Computed values

With scalar-relativistic MP2, we obtain for an isolated Na⁰–Xe⁰ atom pair (lowest-energy state found, with respect to the isolated atoms) (remark: not checked against measurements; the basis may hold a barely bound electron too tightly) an interaction energy (0.35 Å apart) of 3000.9 eV.

Calculations on the reaction O-H* + Hf(MeCp)2Me2 → O-Hf(MeCp)2Me* + CH4 (Hf(MeCp)2Me2 = dimethylbis(methylcyclopentadienyl)hafnium) at a full inhibitor layer of acetic acid (bound by AcOH + OH* → C2H3O2* + H2O; 6.7 per nm²), less one molecule per cell, on amorphous HfO2 with 6.7 OH per 100 Å² of surface (lateral cell area: 1.19 nm²) with optB88-vdW//r2SCAN+rVV10 (remark: not checked against measurements; a surface atom is drawn up, over an unknown barrier; one patch of a glass that a learned potential made) yield a reaction energy (from the separated reactants to the adsorbed products) of -2.01 eV and a reaction energy (from the separated reactants to the separated products) of -1.88 eV.